DFT results

- CaPo in P63/mmc, temperature: 900, bands: hse06, carriers: electrons, doping: 19: strained cells' levels (r²SCAN, without spin-orbit coupling) conduction-band deformation potential 2.5 eV
- In4SnTe4 in I-4, temperature: 600, bands: hse06, carriers: electrons, doping: 19: strained cells' levels (r²SCAN, without spin-orbit coupling) conduction-band deformation potential 3.6 eV
- SnGeTe2 in P6_3mc, #186: strained cells' levels (r²SCAN, without spin-orbit coupling) conduction-band deformation potential 2.3 eV
- AgHg2AlTe4 in Pc, #7, temperature: 300, bands: hse06, carriers: electrons, doping: 19: strained cells' levels (r²SCAN, without spin-orbit coupling) conduction-band deformation potential 5.9 eV